Computed values

rev-vdW-DF2 predicts that atomic B adsorbed on Ru(10-15) (remark: this method missed its lab check) has a formation energy w.r.t. BH₃(g) + H₂(g) of -1.88 eV.